With r2SCAN+D3(BJ), we obtain for orthorhombic GeMgN2 a hole effective mass (harmonic mean over directions) of 0.599 mₑ. Calculations on InAlO3 (P63/mmc) (+2% biaxial strain in the (0001) plane, other dimensions held) with GGA-PBEsol yield a hole effective mass (harmonic mean over directions) of 1.420 mₑ, a strain energy per atom of 11.61 meV atom⁻¹ and an average in-plane stress (tensile positive) of 8.122 GPa. Calculations on ε-Ag2O11V4 with GGA-PBE (remark: doubtful) yield a hole effective mass (harmonic mean over directions) of 1.988 mₑ. Calculations on h-BN (uniaxially strained by +1.6% along [1-100]) with GFN1-xTB (tight binding) (remark: doubtful) yield a hole effective mass (harmonic mean over directions) of 1.265 mₑ. Calculations on Rb2InGaSe4 (I-42m) with GGA-PBEsol yield a hole effective mass (harmonic mean over directions) of 0.573 mₑ, a Hill shear modulus of 13.16 GPa, a VRH-averaged elastic modulus E of 33.19 GPa, a C11 of 40.04 GPa and a C12 of 11.53 GPa. With revPBE, we obtain for F4HgMn (P-43m, No. 215) (remark: doubtful: the gap is so narrow that the bands may be inverted) a hole effective mass (harmonic mean over directions) of 0.850 mₑ. Calculations on ordered AlAs0.5Sb0.5 (Pmn21, No. 31) (-4.5% strain along [010], no Poisson relaxation) with PBE+D3(BJ) (remark: doubtful) yield a hole effective mass (harmonic mean over directions) of 0.221 mₑ. Calculations on F4H4NSc (I4/mcm, No. 140) (2 GPa) with GLLB-SC (remark: doubtful) yield a hole effective mass (harmonic mean over directions) of 1.857 mₑ. Calculations on ordered ZnS0.5Se0.5 (P3m1, No. 156) (ε_biax = +3% in the (11-20) plane) with r2SCAN meta-GGA yield a hole effective mass (harmonic mean over directions) of 0.393 mₑ, a strain energy per atom of 14.87 meV atom⁻¹ and an average in-plane stress (tensile positive) of 3.766 GPa. Calculations on ordered InSe0.25S0.75 (Pm, No. 6) (strained +2.4% in shear between [001] and [010]) with GGA-PBE (remark: doubtful: it relaxed to a cell whose proportions differ from the given one's by over 8%) yield a hole effective mass (harmonic mean over directions) of 0.691 mₑ, a strain energy per atom of 0.716 meV atom⁻¹ and a τ_shear of 0.358 GPa. Calculations on CdBeSSe (Pmm2) with mBJ yield a hole effective mass (harmonic mean over directions) of 0.535 mₑ. With GGA-PBE, we obtain for K6PSbTe8 (Amm2, No. 38) a hole effective mass (harmonic mean over directions) of 1.079 mₑ. Calculations on ordered Zn0.5Cd0.5WO4 (P2, No. 3) (uniaxially strained by +1.6% along [100]) with r2SCAN meta-GGA (remark: doubtful) yield a hole effective mass (harmonic mean over directions) of 1.185 mₑ. Calculations on GaMgO4Sc (R3m, No. 160) with optB86b-vdW (remark: doubtful) yield a hole effective mass (harmonic mean over directions) of 1.484 mₑ. Calculations on ordered GeS0.125Se0.5Te0.375 (Pm, No. 6) with DFT-LDA yield a hole effective mass (harmonic mean over directions) of 0.337 mₑ. With TASK, we obtain for LaNbO8Si2 (I-4m2, No. 119) (remark: doubtful) a hole effective mass (harmonic mean over directions) of 1.188 mₑ. With GLLB-SC, we obtain for ordered Hg0.5Zn0.5S (Cm, No. 8) ((001) in-plane biaxial strain of +1.6%, no out-of-plane cell relaxation) a hole effective mass (harmonic mean over directions) of 0.285 mₑ. Calculations on ordered Sn0.25Ge0.25Si0.5O2 (Immm, No. 71) with LAK yield a hole effective mass (harmonic mean over directions) of 1.380 mₑ. Calculations on O6Pb2SnZr (P4mm, No. 99) with GGA-PBEsol yield a hole effective mass (harmonic mean over directions) of 0.666 mₑ. With GGA-PBE, we obtain for a 2D sheet of GeSb2SeTe3 a hole effective mass (harmonic mean over directions) of 0.736 mₑ. With r2SCAN meta-GGA, we obtain for CdO3Sn2 (C2/m, No. 12) (uniaxially strained by -1.2% along [010]) a hole effective mass (harmonic mean over directions) of 1.625 mₑ, a strain energy per atom of 1.249 meV atom⁻¹ and a σ (uniaxial, tension positive) of -1.881 GPa. Calculations on B1 SeSr (uniaxially strained by +2.4% along [001]) with revPBE yield a hole effective mass (harmonic mean over directions) of 0.437 mₑ. Calculations on BaHf2O6Sn (P4/mmm, No. 123) with GGA-PBE yield a hole effective mass (harmonic mean over directions) of 0.533 mₑ. With GGA-PBEsol, we obtain for As2Ga3P (Pmm2, No. 25) (ε_biax = +2% in the (100) plane) a hole effective mass (harmonic mean over directions) of 0.089 mₑ, a strain energy per atom of 7.765 meV atom⁻¹ and an average in-plane stress (tensile positive) of 3.012 GPa.